Pd8In2Al (Immm)
functional: r2SCAN
N(E_F): 0.29 per eV per atom

V12IrSn3 (Pmmm)
functional: r2SCAN
N(E_F): 0.89 per eV per atom

Ti4Nb2In2C (I4/mmm)
functional: r2SCAN
N(E_F): 0.66 per eV per atom

YMnFeP2 (I-4m2)
functional: r2SCAN
N(E_F): 0.31 per eV per atom

KCr5Te8 (C2/m)
functional: r2SCAN+rVV10
N(E_F): 0.25 per eV per atom

Hf2Ni5Ir (Pbam)
functional: r2SCAN
N(E_F): 0.53 per eV per atom

Sb4AsTe7 (P-3m1)
functional: r2SCAN+rVV10
N(E_F): 0.41 per eV per atom

Y4PdIn (F-43m)
functional: r2SCAN
N(E_F): 0.94 per eV per atom

V5Ir2Pt4 (Pbam)
functional: r2SCAN
N(E_F): 0.65 per eV per atom

LaAu3Zn (Pnma)
functional: r2SCAN
N(E_F): 0.44 per eV per atom

Ca5LaIn6 (Cmmm)
functional: r2SCAN
N(E_F): 0.47 per eV per atom

Sr2PdAuN (P4/mmm)
functional: r2SCAN
N(E_F): 0.41 per eV per atom